Simulation summary

Compound & Case & Theory & Remark & Result \\
\hline
the reaction Rh(C2H4)2(Cp)* → Rh(cyclo[CCHCHCHCH])(C2H4)2* + H* on Rh(211) precovered with 15.7 H per nm² & 1.78 nm² cell & harmonic transition-state theory on RPBE//rev-vdW-DF2 & any barrier to entering the layer is left out; may be too fast, as any rise to the separated fragments isn't counted & base-10 logarithm of the reaction probability per incident gas molecule at 300 °C, if not blocked by the layer -15.5 \\
MoOCl$_4$* → MoCl$_4$* + O* on Mo(110) precovered with 3.6 C$_2$H$_5$/nm² & 1.12 nm² cell & harmonic transition-state theory on optB88-vdW//rev-vdW-DF2 & the same calculation in rev-vdW-DF2 missed its lab check on clean surfaces' barriers; the barrier may be too high, as the path starts above the reactants' lowest state; the layer rearranges into a higher form than its reference, and a lower one may exist; may be too fast, as any rise to the separated fragments isn't counted & base-10 logarithm of the reaction probability per incident gas molecule at 300 °C, if not blocked by the layer 0.0 \\
H$_2$O(ads) → OH(ads) + H(ads) on Ru(10$\bar{1}$5) at an O precoverage of 13.3 nm⁻² & 1.35 nm² cell & harmonic transition-state theory on r²SCAN+rVV10//rev-vdW-DF2 & the same calculation in rev-vdW-DF2 missed its lab check on clean surfaces' barriers; the barrier may be too high, as the path starts above the reactants' lowest state; the layer rearranges into a higher form than its reference, and a lower one may exist; the search may have missed a lower arrangement of the layer & base-10 logarithm of the reaction probability per incident gas molecule at 300 °C, if not blocked by the layer -14.2 \\
reaction O2* → 2 O* on Ir(111) precovered with 1.2 (MeCp) per nm² & 1.61 nm² cell & harmonic transition-state theory on RPBE//rev-vdW-DF2 & any barrier to entering the layer is left out & base-10 logarithm of the reaction probability per incident gas molecule at 300 °C, if not blocked by the layer 0.0 \\
reaction Al(hfac)I2* → AlI2* + hfac* on Al-terminated θ-CuAl2(001) & hfac: hexafluoroacetylacetonate & harmonic transition-state theory on r²SCAN+rVV10//rev-vdW-DF2 & the same calculation in rev-vdW-DF2 missed its lab check on barriers & log10 of the reactive uptake coefficient per gas-surface collision at T = 300 °C 0.0 \\